DFT results

Y3Os2Au (space group P4/mmm) was studied in SG4, where its density of states within about 0.2 eV of the Fermi level equals 0.469 states/eV per atom, its shear modulus (Hill average) equals 50.55 GPa, its Young's modulus (Hill average) equals 133.2 GPa, its elastic constant C11 equals 205.1 GPa, its elastic constant C12 equals 65.50 GPa and its elastic constant C13 equals 98.93 GPa.
Within r2SCAN meta-GGA, Cd2ScPd3 (space group P4/mmm) (on the lattice of Mg2ScPd3) is found to have a density of states within about 0.2 eV of the Fermi level of 0.389 states/eV per atom, a shear modulus (Hill average) of 25.56 GPa, a Young's modulus (Hill average) of 72.63 GPa, an elastic constant C11 of 169.7 GPa, an elastic constant C12 of 149.1 GPa and an elastic constant C13 of 154.8 GPa.